formula  symmetry  theory  volume per atom [Å^3/atom]
GeTeO5  C2/c  r2SCAN meta-GGA  13.1